Mo$_2$B (#140), at the lattice parameters of Mn$_2$B | vdW-DF-cx | DOS within ~0.2 eV of E$_F$: 0.473 states/eV per atom
hexagonal WVS₂Se₂ (No. 187) | HSEsol | max. atomic spin moment m$_s$: 1.185 Bohr magnetons
AlInSe$_3$ (#160) | PET-OMAD-S+D3(BJ) (machine-learned potential) | Voigt–Reuss–Hill shear modulus: 9.76 GPa | Young's modulus (Voigt–Reuss–Hill average): 27.38 GPa | elastic constant C$_{11}$: 81.39 GPa | elastic constant C$_{12}$: 48.64 GPa | elastic constant C$_{13}$: 23.99 GPa | elastic constant C$_{33}$: 69.96 GPa
Ag3NbSe2Te2 (Fmm2) | PET-OMat-S (machine-learned potential) | lowest optical phonon frequency at Γ (imaginary shown as negative): -39.48 cm-1